Computed values

Compound  Symmetry  Case  Method  Frequency below which heat is carried in 100 nm grains (50%) [cm-1]  Frequency below which heat is carried in 100 nm grains (90%) [cm-1]
ThSnI6  P-31c  at 300 K  r2SCAN+rVV10  24  111
Ba2Mo3O10  No. 12  T/K = 300  r2SCAN+U  61  314
beta-TeI  C2/m  at 600 K  r2SCAN+rVV10  34  127
CdSiAsP  Cc  at 600 K  r2SCAN  45  160
ScSe2  No. 12  T/K = 600  r2SCAN  65  138
Ga2Te3  No. 109  T/K = 600  r2SCAN+rVV10  29  106
Sr2In2O5  No. 12  T/K = 300  r2SCAN  79  204
SrWN3  No. 12  T/K = 300  r2SCAN  79  185